In-Zn-O in the amorphous phase (In:Zn at. ratio 1:2), O atom (bonded to 3 In and 1 Zn; 2.92 Å from the defect) at an O vacancy with two H 4.3 Å away (charge 0; as two H on metals; the missing O was bonded to 4 In; the metals nearest to the vacant site are In at 2.2 Å, In at 2.7 Å, In at 2.7 Å, In at 2.9 Å and Zn at 3.0 Å) / DFT (r2SCAN) (remark: not checked against measurements; a learned potential made the glass; includes a lasting rearrangement of the glass; with the core hole its sign may differ) / initial-state contribution to the O 1s binding energy shift from the average over O atoms in the defect-free film 0.12 eV / initial-state ΔBE(O 1s) vs. the same atom without the defect 0.13 eV
a-In–Ga–Zn–O with cation ratio In:Ga:Zn = 1:3:6, O atom (bonded to 1 Ga and 3 Zn; 2.74 Å from the defect) at an O vacancy (charge 0; the missing O was bonded to 1 Ga and 3 Zn; nearest metals Ga at 1.4 Å, Zn at 1.7 Å, Zn at 1.8 Å, Zn at 2.5 Å and Zn at 3.5 Å) / DFT (r2SCAN) (remark: not checked against measurements; a learned potential made the glass; with the core hole its sign may differ) / initial-state contribution to the O 1s binding energy shift from the average over O atoms in the defect-free film 0.21 eV / initial-state ΔBE(O 1s) vs. the same atom without the defect -0.09 eV
Ga-Zn-O in the amorphous phase (Ga:Zn at. ratio 2:1), O atom (bonded to 2 Ga and 1 Zn; 3.93 Å from the defect) at interstitial H (charge -1; as a hydroxyl; nearest metals Ga at 2.3 Å, Zn at 2.4 Å, Ga at 2.5 Å, Ga at 2.5 Å and Zn at 2.7 Å) / DFT (r2SCAN) (remark: not checked against measurements; a learned potential made the glass; metals trap two of the electrons; includes a lasting rearrangement of the glass; without the cell's charged background, about 0.2 eV higher per unit of positive charge; with the core hole its sign may differ) / initial-state contribution to the O 1s binding energy shift from the average over O atoms in the defect-free film -0.03 eV / initial-state ΔBE(O 1s) vs. the same atom without the defect 0.12 eV
Ga-Zn-O in the amorphous phase (Ga:Zn at. ratio 1:1), O atom (bonded to 2 Ga and 1 Zn; 3.99 Å from the defect) at interstitial H (charge -1; as H on metal; nearest metals Zn at 1.6 Å, Zn at 1.6 Å, Ga at 2.7 Å, Ga at 3.0 Å and Ga at 3.4 Å) / DFT (r2SCAN) (remark: not checked against measurements; a learned potential made the glass; usually not the lowest form at this charge; includes a lasting rearrangement of the glass; without the cell's charged background, about 0.2 eV higher per unit of positive charge; with the core hole its sign may differ) / initial-state contribution to the O 1s binding energy shift from the average over O atoms in the defect-free film 0.20 eV / initial-state ΔBE(O 1s) vs. the same atom without the defect 0.10 eV
In-Zn-O in the amorphous phase (In:Zn at. ratio 1:5), O atom (bonded to 1 In and 3 Zn; 3.42 Å from the defect) at an O vacancy (charge +2; the missing O was bonded to 1 In and 3 Zn; nearest metals Zn at 2.0 Å, Zn at 2.2 Å, Zn at 2.5 Å, In at 2.6 Å and In at 3.3 Å) / DFT (r2SCAN) (remark: not checked against measurements; a learned potential made the glass; without the cell's charged background, about 0.2 eV higher per unit of positive charge; with the core hole its sign may differ) / initial-state contribution to the O 1s binding energy shift from the average over O atoms in the defect-free film 0.23 eV / initial-state ΔBE(O 1s) vs. the same atom without the defect 0.23 eV
In-Ga-O in the amorphous phase (In:Ga at. ratio 1:2), O atom (neighbours Ga at 2.02 Å (which has 4 O), In at 2.10 Å (5 O), Ga at 2.20 Å (5 O), In at 2.23 Å (5 O); 2.4 Å from the defect) at an O vacancy (charge 0; the missing O was bonded to 3 In and 1 Ga; nearest metals Ga at 1.8 Å, In at 2.0 Å, In at 2.0 Å, In at 2.8 Å and In at 3.6 Å) / DFT (r2SCAN) (remark: not checked against measurements; a learned potential made the glass; with the core hole its sign may differ) / initial-state contribution to the O 1s binding energy shift from the average over O atoms in the defect-free film 0.69 eV / initial-state ΔBE(O 1s) vs. the same atom without the defect 0.32 eV
a-In–Ga–Zn–O with cation ratio In:Ga:Zn = 10:1:1, O atom (bonded to 4 In; 2.90 Å from the defect) at an O vacancy (charge 0; the missing O was bonded to 2 In and 1 Ga; nearest metals Ga at 1.5 Å, In at 1.6 Å, In at 2.3 Å, In at 3.2 Å and In at 3.5 Å) / DFT (r2SCAN) (remark: not checked against measurements; a learned potential made the glass; with the core hole its sign may differ) / initial-state contribution to the O 1s binding energy shift from the average over O atoms in the defect-free film 0.15 eV / initial-state ΔBE(O 1s) vs. the same atom without the defect -0.11 eV
a-In–Ga–Zn–O with cation ratio In:Ga:Zn = 2:1:2, O atom (bonded to 2 In and 1 Ga; 3.35 Å from the defect) at an O vacancy (charge 0; the missing O was bonded to 1 In and 3 Zn; nearest metals Zn at 1.5 Å, In at 1.9 Å, Zn at 2.3 Å, Zn at 2.5 Å and Zn at 3.7 Å) / DFT (r2SCAN) (remark: not checked against measurements; a learned potential made the glass; with the core hole its sign may differ) / initial-state contribution to the O 1s binding energy shift from the average over O atoms in the defect-free film -0.06 eV / initial-state ΔBE(O 1s) vs. the same atom without the defect 0.11 eV
In-Ga-O in the amorphous phase (In:Ga at. ratio 3:1), O atom (bonded to 3 In and 1 Ga; 3.71 Å from the defect) (the higher in shift of 2 such) at interstitial H (charge -1; as a hydroxyl; nearest metals Ga at 2.3 Å, In at 2.6 Å, In at 2.8 Å, Ga at 3.0 Å and In at 3.3 Å) / DFT (r2SCAN) (remark: not checked against measurements; a learned potential made the glass; the structure isn't a minimum in HSE06; it may ionize in a larger cell; metals trap two of the electrons, and in HSE06 such forms are almost never as stable as charge +1; includes a lasting rearrangement of the glass; without the cell's charged background, about 0.2 eV higher per unit of positive charge; with the core hole its sign may differ) / initial-state contribution to the O 1s binding energy shift from the average over O atoms in the defect-free film 0.65 eV / initial-state ΔBE(O 1s) vs. the same atom without the defect 0.69 eV
a-In–Ga–Zn–O with cation ratio In:Ga:Zn = 3:2:1, O atom (bonded to 2 Ga and 1 Zn; 2.52 Å from the defect) at an O vacancy (charge +2; the missing O was bonded to 1 Ga and 3 Zn; nearest metals Zn at 2.4 Å, Zn at 2.5 Å, Zn at 2.6 Å, Ga at 2.7 Å and In at 3.1 Å) / DFT (r2SCAN) (remark: not checked against measurements; a learned potential made the glass; without the cell's charged background, about 0.2 eV higher per unit of positive charge; with the core hole its sign may differ) / initial-state contribution to the O 1s binding energy shift from the average over O atoms in the defect-free film 0.42 eV / initial-state ΔBE(O 1s) vs. the same atom without the defect 0.13 eV
amorphous In-Zn oxide (In:Zn = 1:1), O atom (bonded to 2 In and 2 Zn; 3.76 Å from the defect) at an O vacancy (charge +2; the missing O was bonded to 1 In and 2 Zn; nearest metals Zn at 2.0 Å, Zn at 2.1 Å, In at 2.2 Å, Zn at 3.4 Å and Zn at 3.6 Å) / DFT (r2SCAN) (remark: not checked against measurements; a learned potential made the glass; without the cell's charged background, about 0.2 eV higher per unit of positive charge; with the core hole its sign may differ) / initial-state contribution to the O 1s binding energy shift from the average over O atoms in the defect-free film 0.32 eV / initial-state ΔBE(O 1s) vs. the same atom without the defect 0.22 eV
a-In–Ga–Zn–O with cation ratio In:Ga:Zn = 1:3:2, O atom (bonded to 1 In, 1 Ga and 1 Zn; 3.60 Å from the defect) at an O vacancy holding two H (charge 0; as two H on metals; the missing O was bonded to 1 Ga and 3 Zn; nearest metals Zn at 1.7 Å, Zn at 2.0 Å, Ga at 2.3 Å, Zn at 2.9 Å and Ga at 3.2 Å) / DFT (r2SCAN) (remark: not checked against measurements; a learned potential made the glass; with the core hole its sign may differ) / initial-state contribution to the O 1s binding energy shift from the average over O atoms in the defect-free film -0.18 eV / initial-state ΔBE(O 1s) vs. the same atom without the defect 0.06 eV
amorphous In-Ga-Zn oxide (In:Ga:Zn = 2:3:1), O atom (bonded to 3 Ga; 3.78 Å from the defect) at interstitial H (charge -1; as a hydroxyl; nearest metals Ga at 2.4 Å, Zn at 2.6 Å, In at 2.8 Å, Ga at 3.0 Å and Ga at 3.1 Å) / DFT (r2SCAN) (remark: not checked against measurements; a learned potential made the glass; metals trap two of the electrons, and in HSE06 such forms are almost never as stable as charge +1; includes a lasting rearrangement of the glass; without the cell's charged background, about 0.2 eV higher per unit of positive charge; with the core hole its sign may differ) / initial-state contribution to the O 1s binding energy shift from the average over O atoms in the defect-free film 0.29 eV / initial-state ΔBE(O 1s) vs. the same atom without the defect -0.18 eV
a-In–Ga–Zn–O with cation ratio In:Ga:Zn = 5:1:6, O atom (bonded to 2 In and 2 Zn; to 2 In and 1 Zn without the defect; 2.60 Å from the defect) at interstitial H (charge +1; as a hydroxyl; nearest metals Zn at 2.2 Å, In at 2.5 Å, Zn at 2.5 Å, In at 2.5 Å and In at 2.6 Å) / DFT (r2SCAN) (remark: not checked against measurements; a learned potential made the glass; without the cell's charged background, about 0.2 eV higher per unit of positive charge; with the core hole its sign may differ) / initial-state contribution to the O 1s binding energy shift from the average over O atoms in the defect-free film 0.30 eV / initial-state ΔBE(O 1s) vs. the same atom without the defect 0.60 eV
a-In–Ga–Zn–O with cation ratio In:Ga:Zn = 1:4:1, O atom (bonded to 1 In and 2 Ga; 3.55 Å from the defect) at interstitial H (charge +1; as a hydroxyl; nearest metals Ga at 2.4 Å, Ga at 2.4 Å, Ga at 2.8 Å, Zn at 2.9 Å and Ga at 3.0 Å) / DFT (r2SCAN) (remark: not checked against measurements; a learned potential made the glass; without the cell's charged background, about 0.2 eV higher per unit of positive charge; with the core hole its sign may differ) / initial-state contribution to the O 1s binding energy shift from the average over O atoms in the defect-free film 0.14 eV / initial-state ΔBE(O 1s) vs. the same atom without the defect -0.08 eV
Ga-Zn-O in the amorphous phase (Ga:Zn at. ratio 5:1), O atom (bonded to 3 Ga; 2.15 Å from the defect) at interstitial H (charge -1; as a hydroxyl; nearest metals Ga at 2.4 Å, Ga at 2.5 Å, Zn at 2.8 Å, Ga at 2.9 Å and Ga at 3.0 Å) / DFT (r2SCAN) (remark: not checked against measurements; a learned potential made the glass; metals trap two of the electrons; includes a lasting rearrangement of the glass; without the cell's charged background, about 0.2 eV higher per unit of positive charge; with the core hole its sign may differ) / initial-state contribution to the O 1s binding energy shift from the average over O atoms in the defect-free film 0.32 eV / initial-state ΔBE(O 1s) vs. the same atom without the defect 0.04 eV
InGaZnO₄ in the amorphous state, O atom (bonded to 1 Ga and 2 Zn; to 1 In, 1 Ga and 1 Zn without the defect; 2.12 Å from the defect) at an O vacancy (charge +2; the missing O was bonded to 1 In and 2 Zn; nearest metals Zn at 2.0 Å, In at 2.2 Å, Zn at 2.4 Å, Ga at 2.7 Å and Ga at 2.7 Å) / DFT (r2SCAN) (remark: not checked against measurements; a learned potential made the glass; without the cell's charged background, about 0.2 eV higher per unit of positive charge; with the core hole its sign may differ) / initial-state contribution to the O 1s binding energy shift from the average over O atoms in the defect-free film -0.11 eV / initial-state ΔBE(O 1s) vs. the same atom without the defect -0.13 eV
In-Ga-O in the amorphous phase (In:Ga at. ratio 2:1), O atom (bonded to 2 In and 1 Ga; to 3 In and 1 Ga without the defect; 3.54 Å from the defect) at an O vacancy holding two H (charge 0; as two H on metals; the missing O was bonded to 2 In and 1 Ga; nearest metals Ga at 1.9 Å, In at 2.0 Å, In at 2.1 Å, In at 3.4 Å and In at 3.8 Å) / DFT (r2SCAN) (remark: not checked against measurements; a learned potential made the glass; the structure isn't a minimum in HSE06; includes a lasting rearrangement of the glass; with the core hole its sign may differ) / initial-state contribution to the O 1s binding energy shift from the average over O atoms in the defect-free film -0.29 eV / initial-state ΔBE(O 1s) vs. the same atom without the defect -0.29 eV
amorphous In-Ga-Zn oxide (In:Ga:Zn = 2:1:1), O atom (bonded to 2 In and 2 Ga; 3.08 Å from the defect) at an O vacancy (charge 0; the missing O was bonded to 1 In, 2 Ga and 1 Zn; nearest metals Ga at 1.6 Å, Ga at 1.6 Å, In at 2.2 Å, Zn at 2.4 Å and In at 3.7 Å) / DFT (r2SCAN) (remark: not checked against measurements; a learned potential made the glass; with the core hole its sign may differ) / initial-state contribution to the O 1s binding energy shift from the average over O atoms in the defect-free film 0.38 eV / initial-state ΔBE(O 1s) vs. the same atom without the defect -0.04 eV
a-In–Ga–Zn–O with cation ratio In:Ga:Zn = 2:1:3, O atom (bonded to 2 In, 1 Ga and 1 Zn; 3.63 Å from the defect) at interstitial H (charge +1; as a hydroxyl; nearest metals Ga at 2.4 Å, In at 2.5 Å, Zn at 2.6 Å, Zn at 2.7 Å and In at 3.2 Å) / DFT (r2SCAN) (remark: not checked against measurements; a learned potential made the glass; includes a lasting rearrangement of the glass; without the cell's charged background, about 0.2 eV higher per unit of positive charge; with the core hole its sign may differ) / initial-state contribution to the O 1s binding energy shift from the average over O atoms in the defect-free film 0.33 eV / initial-state ΔBE(O 1s) vs. the same atom without the defect 0.00 eV
amorphous In-Ga oxide (In:Ga = 1:1), O atom (bonded to 4 In; to 2 In and 1 Ga without the defect; 2.53 Å from the defect) at interstitial H (charge -1; as H on metal; nearest metals Ga at 1.8 Å, In at 1.9 Å, In at 3.0 Å, In at 3.6 Å and In at 3.7 Å) / DFT (r2SCAN) (remark: not checked against measurements; a learned potential made the glass; usually not the lowest form at this charge; includes a lasting rearrangement of the glass; without the cell's charged background, about 0.2 eV higher per unit of positive charge; with the core hole its sign may differ) / initial-state contribution to the O 1s binding energy shift from the average over O atoms in the defect-free film -0.69 eV / initial-state ΔBE(O 1s) vs. the same atom without the defect -0.42 eV
In-Zn-O in the amorphous phase (In:Zn at. ratio 5:1), O atom (bonded to 3 In; 2.90 Å from the defect) at an O vacancy holding one H (charge +1; as H on metal; the missing O was bonded to 4 In; nearest metals In at 2.0 Å, In at 2.4 Å, In at 2.5 Å, In at 2.7 Å and Zn at 3.1 Å) / DFT (r2SCAN) (remark: not checked against measurements; a learned potential made the glass; without the cell's charged background, about 0.2 eV higher per unit of positive charge; with the core hole its sign may differ) / initial-state contribution to the O 1s binding energy shift from the average over O atoms in the defect-free film 0.11 eV / initial-state ΔBE(O 1s) vs. the same atom without the defect 0.27 eV
In₂O₃ in the amorphous state, O atom (neighbours In at 2.10 Å (which has 5 O), In at 2.15 Å (6 O), In at 2.23 Å (6 O); 1.64 Å from the defect) at an O vacancy holding one H (charge +1; as H on metal; the missing O was bonded to 4 In; nearest metals In at 2.3 Å, In at 2.4 Å, In at 2.5 Å, In at 2.5 Å and In at 3.0 Å) / DFT (r2SCAN) (remark: not checked against measurements; a learned potential made the glass; without the cell's charged background, about 0.2 eV higher per unit of positive charge; with the core hole its sign may differ) / initial-state contribution to the O 1s binding energy shift from the average over O atoms in the defect-free film -0.02 eV / initial-state ΔBE(O 1s) vs. the same atom without the defect 0.36 eV
In-Zn-O in the amorphous phase (In:Zn at. ratio 2:1), O atom (bonded to 4 In and 1 Zn; to 3 In and 1 Zn without the defect; 3.01 Å from the defect) at an O vacancy holding one H (charge +1; as H on metal; the missing O was bonded to 2 In and 1 Zn; nearest metals Zn at 1.8 Å, In at 2.1 Å, In at 2.6 Å, In at 3.7 Å and Zn at 3.8 Å) / DFT (r2SCAN) (remark: not checked against measurements; a learned potential made the glass; includes a lasting rearrangement of the glass; without the cell's charged background, about 0.2 eV higher per unit of positive charge; with the core hole its sign may differ) / initial-state contribution to the O 1s binding energy shift from the average over O atoms in the defect-free film 0.12 eV / initial-state ΔBE(O 1s) vs. the same atom without the defect 0.26 eV
amorphous In-Ga-Zn oxide (In:Ga:Zn = 1:2:1), O atom (bonded to 2 Ga and 1 Zn; 2.79 Å from the defect) at an O vacancy holding one H (charge -1; as H on metal; the missing O was bonded to 1 In and 2 Ga; nearest metals Ga at 1.7 Å, Ga at 2.1 Å, Ga at 2.5 Å, In at 3.2 Å and In at 3.4 Å) / DFT (r2SCAN) (remark: not checked against measurements; a learned potential made the glass; metals trap two of the electrons, and in HSE06 such forms are almost never as stable as charge +1; includes a lasting rearrangement of the glass; without the cell's charged background, about 0.2 eV higher per unit of positive charge; with the core hole its sign may differ) / initial-state contribution to the O 1s binding energy shift from the average over O atoms in the defect-free film -0.34 eV / initial-state ΔBE(O 1s) vs. the same atom without the defect 0.00 eV
In-Ga-O in the amorphous phase (In:Ga at. ratio 1:5), O atom (of a hydroxyl; neighbours Ga at 1.87 Å (which has 5 O), Ga at 2.14 Å (5 O); H at 0.971 Å; 0.97 Å from the defect) at interstitial H (charge -1; as a hydroxyl; nearest metals Ga at 2.3 Å, Ga at 2.8 Å, Ga at 2.8 Å, Ga at 2.8 Å and Ga at 3.2 Å) / DFT (r2SCAN) (remark: not checked against measurements; a learned potential made the glass; the structure isn't a minimum in HSE06; metals trap two of the electrons, and in HSE06 such forms are almost never as stable as charge +1; without the cell's charged background, about 0.2 eV higher per unit of positive charge; with the core hole its sign may differ) / initial-state contribution to the O 1s binding energy shift from the average over O atoms in the defect-free film 0.53 eV / initial-state ΔBE(O 1s) vs. the same atom without the defect 0.47 eV
a-In–Ga–Zn–O with cation ratio In:Ga:Zn = 4:2:3, O atom (neighbours Ga at 1.94 Å (which has 3 O), Zn at 2.03 Å (4 O), In at 2.19 Å (5 O), In at 2.25 Å (6 O); 3.37 Å from the defect) at an O vacancy holding one H (charge -1; as H on metal; the missing O was bonded to 1 In, 1 Ga and 2 Zn; nearest metals Zn at 1.6 Å, Ga at 1.7 Å, Zn at 2.0 Å, In at 2.6 Å and Zn at 3.2 Å) / DFT (r2SCAN) (remark: not checked against measurements; a learned potential made the glass; it may ionize in a larger cell; metals trap two of the electrons, and in HSE06 such forms are almost never as stable as charge +1; without the cell's charged background, about 0.2 eV higher per unit of positive charge; with the core hole its sign may differ) / initial-state contribution to the O 1s binding energy shift from the average over O atoms in the defect-free film 0.53 eV / initial-state ΔBE(O 1s) vs. the same atom without the defect -0.41 eV
amorphous In-Zn oxide (In:Zn = 1:3), O atom (bonded to 4 Zn; 2.95 Å from the defect) at an O vacancy holding one H (charge +1; as H on metal; the missing O was bonded to 1 In and 3 Zn; nearest metals Zn at 1.7 Å, Zn at 2.2 Å, In at 2.2 Å, Zn at 2.5 Å and Zn at 3.2 Å) / DFT (r2SCAN) (remark: not checked against measurements; a learned potential made the glass; without the cell's charged background, about 0.2 eV higher per unit of positive charge; with the core hole its sign may differ) / initial-state contribution to the O 1s binding energy shift from the average over O atoms in the defect-free film -0.10 eV / initial-state ΔBE(O 1s) vs. the same atom without the defect 0.18 eV
a-In–Ga–Zn–O with cation ratio In:Ga:Zn = 4:1:1, O atom (neighbours In at 2.09 Å (which has 6 O), In at 2.13 Å (6 O), In at 2.13 Å (6 O); 2.45 Å from the defect) at an O vacancy holding one H (charge -1; as H on metal; the missing O was bonded to 4 In; nearest metals In at 1.6 Å, In at 2.0 Å, In at 2.3 Å, In at 2.7 Å and In at 3.8 Å) / DFT (r2SCAN) (remark: not checked against measurements; a learned potential made the glass; it may ionize in a larger cell; metals trap two of the electrons, and in HSE06 such forms are almost never as stable as charge +1; without the cell's charged background, about 0.2 eV higher per unit of positive charge; with the core hole its sign may differ) / initial-state contribution to the O 1s binding energy shift from the average over O atoms in the defect-free film -0.71 eV / initial-state ΔBE(O 1s) vs. the same atom without the defect -0.71 eV
amorphous Ga-Zn oxide (Ga:Zn = 1:5), O atom (bonded to 1 Ga and 3 Zn; 2.97 Å from the defect) at an O vacancy (charge 0; the missing O was bonded to 1 Ga and 2 Zn; nearest metals Ga at 1.5 Å, Zn at 1.5 Å, Zn at 1.8 Å, Ga at 3.1 Å and Zn at 3.2 Å) / DFT (r2SCAN) (remark: not checked against measurements; a learned potential made the glass; with the core hole its sign may differ) / initial-state contribution to the O 1s binding energy shift from the average over O atoms in the defect-free film 0.46 eV / initial-state ΔBE(O 1s) vs. the same atom without the defect 0.14 eV
amorphous Ga2O3, O atom (bonded to 3 Ga; 2.88 Å from the defect) at an O vacancy (charge +2; the missing O was bonded to 3 Ga; nearest metals Ga at 1.9 Å, Ga at 1.9 Å, Ga at 2.0 Å, Ga at 3.1 Å and Ga at 3.2 Å) / DFT (r2SCAN) (remark: not checked against measurements; a learned potential made the glass; without the cell's charged background, about 0.2 eV higher per unit of positive charge; with the core hole its sign may differ) / initial-state contribution to the O 1s binding energy shift from the average over O atoms in the defect-free film -0.18 eV / initial-state ΔBE(O 1s) vs. the same atom without the defect 0.23 eV